Calculated properties

Crystal, Symmetry, Case, measured, Theory, Remark, Result
Ti2InAl, P4/mmm, -, -, HSE06, -, bulk elastic modulus 115 GPa
Al4TeS5, Imm2, -, -, PBEsol, -, volume per atom 24.2 Å^3/atom
YScSe₂, "Cm, #8", -, -, AM05, -, volume per atom 21.5 Å^3/atom
Rh3Sn, P63/mmc, "(10-10) surface, 14.5 Å film", -, HSE06, doubtful: it includes the strain energy of another functional's geometry, surface energy σ 1.51 J/m²
MgHfAs₂(101̄0) slab, "R3̄m, #166", 6.6 Å film, -, rev-vdW-DF2, -, E_vac − EF 4.88 eV
BaMg₇Al₅, "Cm, #8", "Alᵢ⁰ center, 26-atom cell, from the pure elements", -, PET-OMAD-S (machine-learned potential), -, ΔEf 1.25 eV
La₂Pd₂Cu(100) slab, "Immm, #71", 6.8 Å film, -, HSE06, -, theoretical E_gap 0.00 eV
PtAu(101̄0) slab, "P6₃/mmc, #194", 7.3 Å film, "bulk Au0.5Pt0.5 (alloy): band gap = 0 eV (metallic, no gap)", HSE06, -, theoretical E_gap 0.00 eV
Hf₄ZrC₂N₃, "I4mm, #107", "V_Zr⁰ center, 50-atom cell", -, HSE06, -, D(E) averaged from about 0.4 eV below to about 0.4 eV above EF 0.196 states/eV per atom
BaLaAu4, P6/mmm, "(11-20) surface, 4.8 Å film", -, r2SCAN, -, mean nearest-neighbour distance 3.064 angstrom; separation of the film's two opposite outermost atomic planes 2.910 angstrom; closest atom–atom distance 2.976 angstrom
HfSe3, P21/m, "Re substituting for Se (site 1 of 3), 1 in 24", -, r²SCAN+D3(BJ), -, substitution energy E_sub 2.60 eV
InGa2AlP4, Amm2, -, -, DD-r²SCANH, -, theoretical maximum gap around the Fermi energy 2.179 eV; theoretical electronic gap between occupied and empty levels 2.179 eV